First-principles data

r2SCAN predicts that Ca<sub>2</sub>(C<sub>2</sub>O<sub>4</sub>)(O<sub>2</sub>) [#12] has an E<sub>f</sub> of -2.0 eV/atom. Experimentally, CaCO3 (trigonal, R-3c) has a formation enthalpy of -1207 kJ/mol, or -2.502 eV/atom.
HSE06, with r2SCAN's spin-orbit correction predicts that CdZn<sub>2</sub>TeSe<sub>2</sub> [#9] has a theoretical absorber band gap in the cell of 1.86 eV.
r2SCAN predicts that CsBaSi2NH6F22 [P1] has an E<sub>f</sub> of -2.3 eV/atom.
r2SCAN+U+rVV10 gives Ga2SnVO4 [P3] (remark: the magnetic order is undecided) a net magnetic moment μ of 0.3 μB/atom.
r2SCAN+rVV10 gives ZrSnSiO<sub>6</sub> [#14] a cell volume per atom of 11 Å³/atom.
r2SCAN gives Mg2CrO4 [Pbcm] a largest atomic magnetic moment of 1.35 μB and a magnetisation μ<sub>0M</sub> of 0.00 T.
r2SCAN gives Au2ZnGa3 [P4/nmm] a net magnetic moment μ of 0.0 μB/atom.
r2SCAN+rVV10 predicts that IrMo3Te5 [P-1] has a density ρ of 7.50 g/cm^3 and an energy above the lowest-energy combination of other phases of 46 meV per atom.